DFT results

At the PBEsol level, a single Ru adatom on Cu(111) covered by one pseudomorphic Ni layer (remark: the added element's arrangement is assumed) shows a distance to the nearest Ni atom (at its lowest site) of 2.27 Å, a height above the clean surface's outermost atom (at its lowest site) of 1.62 Å, a Bader charge (at its lowest site) of 0.07 e, a magnitude of its Hirshfeld spin moment (at its lowest site) of 2.24 μB and an energy in the hcp hollow less that in the fcc hollow of -0.082 eV.